DFT results

compound, symmetry, functional, volume at 300 K with vibrations by PBEsol [Å³ per atom]
thorium diboride, P6/mmm, "PBEsol, at 300 K with vibrations", 13.31
Mo5GaGe2, I4/mcm, "PBEsol, at 300 K with vibrations", 14.90
NbWB2, Amm2, "PBEsol, at 300 K with vibrations", 10.77
Be2SiC2, P42/nmc, "PBEsol, at 300 K with vibrations", 8.29
NaCdSb, F-43m, "PBEsol, at 300 K with vibrations", 27.83
CuF3, R-3c, "PBEsol, at 300 K with vibrations", 11.90
La3Sc, Pm-3m, "PBEsol, at 300 K with vibrations", 31.55
Mg2Pd5ZnB2, P4/mbm, "PBEsol, at 300 K with vibrations", 13.39